First-principles data

- (0001) face of beta-Si₃N₄ bearing 6.0 NH₂ and 6.0 NH species per square nanometre, Ga atom (bonded to 3 Cl, and to N of the surface) of intact adsorbed GaCl3, coverage 0.67 × 10¹⁴ cm⁻²: HSE06 ΔSCF on r2SCAN+rVV10 geometries (remark: its lab check passed, but had no case like this; its calibration, in a metal, may not carry over) Ga 2p3/2 core-level binding energy (CLBE, from the surface's pre-adsorption vacuum level, aligned to one measured peak) 1122.52 eV
- surface reaction CH₄_ads → CH₃_ads + H_ads on single-crystal W(110): rev-vdW-DF2 (remark: not checked against measurements) reaction energy with each species adsorbed separately -0.86 eV
- Ga,F-codoped polar orthorhombic Hf₀.₅Zr₀.₅O₂ (Pca2₁) with Ga on 3.12% of cation sites and F on 1.56% of anion sites, stress-free, Zr₁₆Hf₁₅GaO₆₃F SQS supercell, one configuration: HSE06 on r2SCAN+rVV10 geometries (remark: not checked against measurements) calculated band gap Eg (counting any defect levels) 5.67 eV
- N(CH₃)₂ adsorbed on the Ni/Si-terminated NiSi(111) surface: rev-vdW-DF2 (remark: this method missed its lab check) formation energy relative to CH₄(g), NH₃(g) and H₂(g) 0.65 eV
- MoO₂(NH₂)Cl* rearrangement to MoO₂(HCl)(NH)* over Mo/N-terminated β-Mo₂N(001): rev-vdW-DF2 (remark: this method missed its lab check; the program warned about an electronic state; probably too high; no saddle, and the path may rise further; the top lies below the separated reactants or products) energy of the highest point on the proposed path relative to the adsorbed reactant 2.68 eV
- reaction Ru(MeCp)* + O* → Ru* + cyclo[C(CH3)(O)CHCHCHCH]* on Ru(0001): optB88-vdW//rev-vdW-DF2 (remark: this method puts whole depositions too far uphill) reaction energy with each species adsorbed separately 1.54 eV
- OH-terminated amorphous Al₂O₃ (7.2 OH nm⁻²), reaction PhCOOH → C7H5O2* + H* (by O-H scission; PhCOOH = benzoic acid), lateral cell area: 1.11 nm²: ωB97M-V//r2SCAN+rVV10 (remark: not checked against measurements; one patch of a glass that a learned potential made; other bonds change too; the slab has a lower form) reaction energy with the products still adsorbed and the surface annealed, referenced to the separated reactants -1.80 eV
- zinc-blende GaAs (F-43m), P on Ga's site: r2SCAN with HSE06 band edges (remark: unreliable, as a larger cell changes the relaxation energy greatly) average phonon energy ⟨ħω⟩ for electron trapping at a defect of charge +2 23 meV